{"compound": "MnTeY₃", "space_group": "P2₁/m, no. 11", "method": "r2SCAN+rVV10", "resistivity times mean free path along worst axis [×10⁻¹⁶ Ω m²]": 90.8}
{"compound": "Ag₂Au₃Sn", "space_group": "Cmmm, no. 65", "method": "r2SCAN", "resistivity times mean free path along worst axis [×10⁻¹⁶ Ω m²]": 13.5}
{"compound": "Ba₂GaPt₄Sn₃", "space_group": "P4̄m2, no. 115", "method": "r2SCAN", "resistivity times mean free path along worst axis [×10⁻¹⁶ Ω m²]": 33.0}
{"compound": "Co₄Nb₂Zn₃", "space_group": "C2/m, no. 12", "method": "r2SCAN", "resistivity times mean free path along worst axis [×10⁻¹⁶ Ω m²]": 54.4}
{"compound": "LaNi₂Pt", "space_group": "R3̄m, no. 166", "method": "r2SCAN", "resistivity times mean free path along worst axis [×10⁻¹⁶ Ω m²]": 31.9}
{"compound": "MoTi", "space_group": "Amm2, no. 38", "method": "r2SCAN", "resistivity times mean free path along worst axis [×10⁻¹⁶ Ω m²]": 13.3}
{"compound": "AgNi₂Pd₆", "space_group": "P6̄m2, no. 187", "method": "r2SCAN", "resistivity times mean free path along worst axis [×10⁻¹⁶ Ω m²]": 59.9}
{"compound": "Pu₂Rb₃Se₆Th", "space_group": "C2/m, no. 12", "method": "r2SCAN+rVV10", "resistivity times mean free path along worst axis [×10⁻¹⁶ Ω m²]": 922, "spin polarisation of current [%]": 100}
{"compound": "Ag₂Ba₃Ga₄", "space_group": "C2/m, no. 12", "method": "r2SCAN", "resistivity times mean free path along worst axis [×10⁻¹⁶ Ω m²]": 81.8}
{"compound": "Ba₂Ir₃", "space_group": "Cmce, no. 64", "method": "r2SCAN", "resistivity times mean free path along worst axis [×10⁻¹⁶ Ω m²]": 579}
{"compound": "RhZn3", "space_group": "Pmmn", "method": "r2SCAN", "resistivity times mean free path along worst axis [×10⁻¹⁶ Ω m²]": 15.2}
{"compound": "Co₂Sc₂Ti", "space_group": "Immm, no. 71", "method": "r2SCAN", "resistivity times mean free path along worst axis [×10⁻¹⁶ Ω m²]": 53.5}